DFT results

orthorhombic Li₂ZnGe₃ [#33] was studied in DFT (r2SCAN), where its formation enthalpy equals -0.23 eV per atom.
Within DFT (PBEsol), hexagonal Sc₂NCl [#194] is found to have a ρ(300 K) of 19.9 μΩ cm.
orthorhombic MgTe₂O₅ [#60] was studied in an independent-particle absorption spectrum (r2SCAN, shifted to HSE06's gap), where its birefringence value (Δn) at λ = 589 nm equals 0.092, its n at 589 nm equals 2.12 and its computed energy of the absorption threshold above the fundamental gap equals 0.49 eV.
Within r2SCAN, from the optical spectrum, orthorhombic LuIrAl [#62] is found to have an intraband plasma frequency of 3.73 eV.